We ran DFT (r2SCAN) on NbO4Ta (space group #109) and found that its ρ_calc is 7.92 g/cc, its formation energy with respect to competing phases is 81 meV per atom and its cohesive energy of the solid is 7.09 eV per atom.
When the (11-1) surface of K3SiTe3 (space group C2/m) is calculated with DFT (r2SCAN), the surface energy is 0.27 J m⁻².
We ran the RPA on a reaction (on r2SCAN's orbitals) on titanium monosilicide (TiSi) (space group #141) and found that its −ΔE_RPA for H2 uptake is 0.02 eV per molecule.
When FeCrTe5 (space group P21/c) is calculated with r2SCAN+rVV10 (remark: the magnetic order is undecided), the largest atomic magnetic moment is 3.22 μB, the saturation magnetization is 0.19 T, the magnitude of the spin polarisation P at the Fermi energy is 54 % and the energy gain of the FM state over the most stable alternative spin configuration is -28 meV per magnetic atom.
We ran DFT (r2SCAN) on VZnZr (space group #51) and found that its magnetization M is 0.00 Bohr magnetons per atom.
We ran DFT (r2SCAN) on Mo2N4Zn3 (space group #160) (spin polarization neglected) and found that its E_form is -0.36 eV per atom.
When Bi2Cu2Se5 (space group #166) is calculated with HSE06+D3, the magnetization M is 0.00 Bohr magnetons per atom.
When Lu2AlWN5 (space group P4/nmm) (no spin) is calculated with DFT (r2SCAN), the ρ_calc is 8.93 g/cc and the cohesive energy of the solid is 6.22 eV per atom.